Simulation summary

Compound & Symmetry & System & Method & Remark & Result \\
\hline
orthorhombic Ga$_{3}$Ir$_{5}$ & #65 & - & GGA-PBEsol & - & E$_{f}$ -0.21 eV atom⁻¹ \\
orthorhombic NiPt & #59 & -1% uniaxial strain along [001] & GGA-PBEsol & - & energy relative to the unstrained structure 0.882 meV per atom; uniaxial normal stress (compression negative) -2.409 GPa \\
cubic AlRuCaBaO$_{6}$ & #216 & - & MVS & not the ground state & total magnetic moment per atom 0.30 μ_B/atom \\
monoclinic Ti$_{3}$HfO$_{8}$ & #12 & - & revTPSS & doubtful & electron effective mass 0.92 m₀ \\